r2SCAN meta-GGA gives AlSnTi (No. 129) a density of 5.53 g/cm³, an energy above competing phases of 57 meV/atom, a cohesive energy of 4.15 eV/atom and a states at Fermi level of 0.61 per eV per atom.